Calculated properties

Within r2SCAN+rVV10, BaAuSF (P4/nmm) is found to have an enthalpy of formation of -2.12 eV atom⁻¹. trigonal Rb₂GeF₆ was studied in DFT-r2SCAN, where its enthalpy of formation equals -3.00 eV atom⁻¹. Within r2SCAN+rVV10, Ga₂Mg₂Se₅ (P-3m1) is found to have an enthalpy of formation of -1.04 eV atom⁻¹. Within r2SCAN+rVV10, Cs2SnCl4 (I4/mmm) is found to have an enthalpy of formation of -1.87 eV atom⁻¹. Within DFT-r2SCAN, Ag7BiO8 (Fm-3m) is found to have an enthalpy of formation of -0.25 eV atom⁻¹. BiHf₂H₂ (P-3m1) was studied in rev-vdW-DF2, where its enthalpy of formation equals -0.16 eV atom⁻¹. LuOs3B2 (P6/mmm) was studied in DFT-PBE, where its enthalpy of formation equals -0.31 eV atom⁻¹. NiSr₆Ge (P3m1) was studied in DFT-r2SCAN, where its enthalpy of formation equals -0.22 eV atom⁻¹. Within r2SCAN+rVV10, NaSc(SO4)2 (R3) is found to have an enthalpy of formation of -2.17 eV atom⁻¹. Within DFT-r2SCAN, Th₂CuCH₂ (Immm) is found to have an enthalpy of formation of -0.39 eV atom⁻¹. Zr₅Li₂S₈ (C2/m) was studied in DFT-r2SCAN, where its enthalpy of formation equals -1.77 eV atom⁻¹. Within DFT-r2SCAN, TaThN₃ (Imma) is found to have an enthalpy of formation of -1.69 eV atom⁻¹. antiperovskite Mn3PtN (Pm-3m) was studied in DFT-r2SCAN, where its enthalpy of formation equals -0.66 eV atom⁻¹. Hf3CuAu2Al3 (P-62m) was studied in DFT-r2SCAN, where its enthalpy of formation equals -0.56 eV atom⁻¹. Within rev-vdW-DF2, Li₂B₃N₃I₂ (P321) is found to have an enthalpy of formation of -1.28 eV atom⁻¹. Within r2SCAN+rVV10, ZrCu₂Br₆ (P-3) is found to have an enthalpy of formation of -1.00 eV atom⁻¹.